First-principles data

Q: What does r2SCAN give for polar orthorhombic (Pca21) ZrO2 with Y on 6.25% of the cation sites, Ti on 3.12% of the cation sites and compensating vacancies on 1.56% of the O sites (stress-free, one quasi-random Zr29Y2TiO63 cell, single domain, axis 1 the long one and 3 along the polarization as counted from fluorite) (remark: not checked against measurements; functionals disagree widely)?
A: The piezoelectric constant d33,f of a clamped film (along c) is -4.39 pm/V.

Q: What does r2SCAN give for GaN (wurtzite), Ca content 16.7% and Ti content 16.7% of cation sites ((0001) film, +2% epitaxial strain, one Ga32Ca8Ti8N48 SQS supercell, single-domain state) (remark: the same calculation in r2SCAN+rVV10 missed its lab check)?
A: The piezoelectric constant d33,f of a clamped film (along its normal) is 6.64 pm/V.

Q: What does LDA give for AlN (wurtzite), Mg content 8.33% and Zr content 8.33% of cation sites ((0001) film, +2% epitaxial strain, one Al40Mg4Zr4N48 SQS supercell, single-domain state) (remark: the same calculation in r2SCAN+rVV10 missed its lab check)?
A: The piezoelectric constant d33,f of a clamped film (along its normal) is 11.82 pm/V.

Task: estimate the r2SCAN result for oxygen-deficient ferroelectric o-phase Hf0.5Zr0.5O2 (Pca2_1), uncompensated, O-site vacancy fraction 1.56% (one Hf16Zr16O63 quasi-random supercell as a single-domain (111) film, equibiaxial strain of +2%, Voigt axes set with 1 on the long axis and 3 on the polarization vector counted from the fluorite structure) (remark: not checked against measurements).
Answer: piezoelectric constant d33,f of a clamped film (along its normal) -1.57 pm/V

Task: estimate the r2SCAN result for wurtzite-type AlN with lanthanum substituted on 16.7% of the cation sites ((0001) film, -3% epitaxial strain, one Al40La8N48 SQS supercell, single-domain state) (remark: the same calculation in r2SCAN+rVV10 missed its lab check).
Answer: piezoelectric constant d33,f of a clamped film (along its normal) 1.98 pm/V

Task: estimate the LDA result for wurtzite-type Al0.75Sc0.25N with boron substituted on 8.33% of the cation sites ((0001) film, +3% epitaxial strain, one Al32Sc12B4N48 SQS supercell, single-domain state) (remark: the same calculation in r2SCAN+rVV10 missed its lab check).
Answer: piezoelectric constant d33,f of a clamped film (along its normal) 23.87 pm/V

Task: estimate the PBEsol result for wurtzite-structure Al0.75Sc0.25N with 6.25% anion-site occupancy by oxygen and 2.08% charge-compensating metal-site vacancies ((0001) film, +3% epitaxial strain, one Al35Sc12N45O3 SQS supercell, single-domain state) (remark: the same calculation in r2SCAN+rVV10 missed its lab check).
Answer: piezoelectric constant d33,f of a clamped film (along its normal) 21.12 pm/V

Q: What does r2SCAN give for polar orthorhombic (Pca21) ZrO2 with Ca on 3.12% of the cation sites and compensating vacancies on 1.56% of the O sites ((001) film at -1% biaxial strain, one quasi-random Zr31CaO63 cell, single domain, axis 1 the long one and 3 along the polarization as counted from fluorite) (remark: not checked against measurements)?
A: The piezoelectric constant d33,f of a clamped film (along its normal) is -2.46 pm/V.

Task: estimate the r2SCAN result for polar orthorhombic (Pca21) ZrO2 with Be on 3.12% of the cation sites and compensating vacancies on 1.56% of the O sites ((001) film at 0% biaxial strain, one quasi-random Zr31BeO63 cell, single domain, axis 1 the long one and 3 along the polarization as counted from fluorite) (remark: not checked against measurements).
Answer: piezoelectric constant d33,f of a clamped film (along its normal) -7.33 pm/V

Q: What does LDA give for GaN (wurtzite), Mg content 8.33% and Ti content 8.33% of cation sites ((0001) film, +2% epitaxial strain, one Ga40Mg4Ti4N48 SQS supercell, single-domain state) (remark: the same calculation in r2SCAN+rVV10 missed its lab check)?
A: The piezoelectric constant d33,f of a clamped film (along its normal) is 4.71 pm/V.

Q: What does LDA give for wurtzite AlN with O on 6.25% of the anion sites and compensating vacancies on 2.08% of the cation sites ((0001) film at -1% biaxial strain, Al47N45O3 cell, single domain) (remark: the same calculation in r2SCAN+rVV10 missed its lab check)?
A: The piezoelectric constant d33,f of a clamped film (along its normal) is 3.75 pm/V.

Task: estimate the r2SCAN+rVV10 result for polar orthorhombic (Pca21) HfO2 with Ca on 6.25% of the cation sites and compensating vacancies on 3.12% of the O sites ((111) film at 0% biaxial strain, one quasi-random Hf30Ca2O62 cell, single domain, axis 1 the long one and 3 along the polarization as counted from fluorite) (remark: not checked against measurements).
Answer: piezoelectric constant d33,f of a clamped film (along its normal) -1.78 pm/V

Q: What does LDA give for AlN (wurtzite), Zn content 8.33% and Zr content 8.33% of cation sites ((0001) film, -2% epitaxial strain, one Al40Zn4Zr4N48 SQS supercell, single-domain state) (remark: the same calculation in r2SCAN+rVV10 missed its lab check)?
A: The piezoelectric constant d33,f of a clamped film (along its normal) is 4.26 pm/V.

Q: What does r2SCAN+rVV10 give for polar orthorhombic (Pca21) HfO2 with Y on 6.25% of the cation sites and Ta on 6.25% of the cation sites ((001) film at -2% biaxial strain, one quasi-random Hf28Y2Ta2O64 cell, single domain, axis 1 the long one and 3 along the polarization as counted from fluorite) (remark: not checked against measurements)?
A: The piezoelectric constant d33,f of a clamped film (along its normal) is -1.98 pm/V.

Q: What does r2SCAN give for wurtzite-type Al0.67Sc0.33N with boron substituted on 16.7% of the cation sites ((0001) film, -2% epitaxial strain, one Al24Sc16B8N48 SQS supercell, single-domain state) (remark: the same calculation in r2SCAN+rVV10 missed its lab check)?
A: The piezoelectric constant d33,f of a clamped film (along its normal) is 6.56 pm/V.

Q: What does r2SCAN+rVV10 give for vacancy-compensated Ca-doped Pca2₁ Hf0.5Zr0.5O2, Ca on 9.38% of cation sites and vacancies on 4.69% of O sites (fully relaxed (zero stress), one Zr15Hf14Ca3O61 SQS realization, single ferroelectric domain, Voigt axes 1 ∥ long lattice vector and 3 ∥ P counted from fluorite) (remark: not checked against measurements; a more distorted form of the stress-free polar phase is lower)?
A: The piezoelectric constant d33,f of a clamped film (along c) is -1.47 pm/V.

Task: estimate the PBEsol result for wurtzite ZnO with Mg on 16.7% of the cation sites ((0001) film at +2% biaxial strain, one quasi-random Zn40Mg8O48 cell, single domain) (remark: the same calculation in r2SCAN+rVV10 missed its lab check).
Answer: piezoelectric constant d33,f of a clamped film (along its normal) 10.13 pm/V

Task: estimate the LDA result for wurtzite AlN with Mg on 8.33% of the cation sites and Hf on 8.33% of the cation sites ((0001) film at -2% biaxial strain, one quasi-random Al40Mg4Hf4N48 cell, single domain) (remark: the same calculation in r2SCAN+rVV10 missed its lab check).
Answer: piezoelectric constant d33,f of a clamped film (along its normal) 4.65 pm/V

Task: estimate the LDA result for wurtzite AlN with In on 16.7% of the cation sites ((0001) film at +2% biaxial strain, one quasi-random Al40In8N48 cell, single domain) (remark: the same calculation in r2SCAN+rVV10 missed its lab check).
Answer: piezoelectric constant d33,f of a clamped film (along its normal) 6.07 pm/V

Q: What does PBEsol give for wurtzite GaN with Sc on 41.7% of the cation sites ((0001) film at -1% biaxial strain, one quasi-random Ga28Sc20N48 cell, single domain) (remark: the same calculation in r2SCAN+rVV10 missed its lab check)?
A: The piezoelectric constant d33,f of a clamped film (along its normal) is 7.14 pm/V.

Q: What does r2SCAN give for polar orthorhombic (Pca21) HfO2 with Ba on 3.12% of the cation sites and compensating vacancies on 1.56% of the O sites ((111) film at -2% biaxial strain, one quasi-random Hf31BaO63 cell, single domain, axis 1 the long one and 3 along the polarization as counted from fluorite) (remark: not checked against measurements)?
A: The piezoelectric constant d33,f of a clamped film (along its normal) is -3.56 pm/V.

Q: What does r2SCAN give for AlN (wurtzite), Ca content 33.3% and Ta content 16.7% of cation sites (cell and ions relaxed to zero stress, one Al24Ca16Ta8N48 SQS cell, single ferroelectric domain) (remark: the same calculation in r2SCAN+rVV10 missed its lab check; functionals disagree widely)?
A: The piezoelectric constant d33,f of a clamped film (along c) is 14.53 pm/V.

Q: What does r2SCAN+rVV10 give for wurtzite Zn0.67Mg0.33O with Y on 12.5% of the cation sites and compensating vacancies on 6.25% of the cation sites (stress-free, one quasi-random Zn23Mg16Y6O48 cell, single domain) (remark: this method missed its lab check)?
A: The piezoelectric constant d33,f of a clamped film (along c) is 11.05 pm/V.

Task: estimate the r2SCAN+rVV10 result for germanium-doped Hf0.5Zr0.5O2 in the polar Pca2_1 phase, Ge on 6.25% of cation sites (fully relaxed (zero stress), one Hf15Zr15Ge2O64 SQS realization, single ferroelectric domain, Voigt axes 1 ∥ long lattice vector and 3 ∥ P counted from fluorite) (remark: not checked against measurements).
Answer: piezoelectric constant d33,f of a clamped film (along c) -4.54 pm/V

Task: estimate the PBEsol result for vacancy-compensated Sr-doped Pca2₁ HfO2, Sr on 3.12% of cation sites and vacancies on 1.56% of O sites (one Hf31SrO63 quasi-random supercell as a single-domain (111) film, equibiaxial strain of +1%, Voigt axes set with 1 on the long axis and 3 on the polarization vector counted from the fluorite structure) (remark: not checked against measurements).
Answer: piezoelectric constant d33,f of a clamped film (along its normal) -1.73 pm/V

Task: estimate the LDA result for vacancy-compensated Lu-doped Pca2₁ ZrO2, Lu on 6.25% of cation sites and vacancies on 1.56% of O sites (one Zr30Lu2O63 quasi-random supercell as a single-domain (111) film, equibiaxial strain of +2%, Voigt axes set with 1 on the long axis and 3 on the polarization vector counted from the fluorite structure) (remark: not checked against measurements).
Answer: piezoelectric constant d33,f of a clamped film (along its normal) 2.44 pm/V

Q: What does LDA give for wurtzite-type GaN with yttrium substituted on 33.3% of the cation sites ((0001) film, 0% epitaxial strain, one Ga32Y16N48 SQS supercell, single-domain state) (remark: the same calculation in r2SCAN+rVV10 missed its lab check)?
A: The piezoelectric constant d33,f of a clamped film (along its normal) is 9.28 pm/V.

Q: What does PBEsol give for wurtzite Al0.67Sc0.33N with Y on 16.7% of the cation sites ((0001) film at +3% biaxial strain, one quasi-random Al24Sc16Y8N48 cell, single domain) (remark: the same calculation in r2SCAN+rVV10 missed its lab check)?
A: The piezoelectric constant d33,f of a clamped film (along its normal) is 26.71 pm/V.

Task: estimate the LDA result for wurtzite-type GaN with lutetium substituted on 8.33% of the cation sites ((0001) film, -3% epitaxial strain, one Ga44Lu4N48 SQS supercell, single-domain state) (remark: the same calculation in r2SCAN+rVV10 missed its lab check).
Answer: piezoelectric constant d33,f of a clamped film (along its normal) 1.23 pm/V

Q: What does LDA give for polar orthorhombic (Pca21) Hf0.5Zr0.5O2 with Al on 6.25% of the cation sites, Sc on 6.25% of the cation sites and compensating vacancies on 3.12% of the O sites (stress-free, one quasi-random Hf14Zr14Al2Sc2O62 cell, single domain, axis 1 the long one and 3 along the polarization as counted from fluorite) (remark: not checked against measurements; a more distorted form of the stress-free polar phase is lower)?
A: The piezoelectric constant d33,f of a clamped film (along c) is -5.20 pm/V.

Q: What does LDA give for wurtzite-type AlN with lutetium substituted on 16.7% of the cation sites ((0001) film, +1% epitaxial strain, one Al40Lu8N48 SQS supercell, single-domain state) (remark: the same calculation in r2SCAN+rVV10 missed its lab check)?
A: The piezoelectric constant d33,f of a clamped film (along its normal) is 9.01 pm/V.

Q: What does PBEsol give for vacancy-compensated Ga-doped Pca2₁ ZrO2, Ga on 6.25% of cation sites and vacancies on 1.56% of O sites (one Zr30Ga2O63 quasi-random supercell as a single-domain (001) film, equibiaxial strain of 0%, Voigt axes set with 1 on the long axis and 3 on the polarization vector counted from the fluorite structure) (remark: not checked against measurements)?
A: The piezoelectric constant d33,f of a clamped film (along its normal) is -3.32 pm/V.